First-principles data

Calculations on the a-SiO<sub>2</sub>/a-HfO<sub>2</sub> heterostructure with a ternary oxide interlayer of 50 cation% Sr and 50 cation% Ti with r²SCAN (remark: a learned potential made the glass) yield a threshold shift of -0.597 V, an added thickness of 2.48 Å and an energy per cation from its crystalline oxide of -0.657 eV.